DFT results

RuFrCl$_6$ (space group R$\bar{3}$) / HSE12 (remark: not the ground state) / calculated VBM–CBM gap 2.27 eV